DFT results

ωB97M-V//ωB97X-D3(BJ) gives gaseous Cu(hfac)2 (name: bis(hexafluoroacetylacetonato)copper) an E(anion//anion) − E(anion//neutral) of -0.82 eV.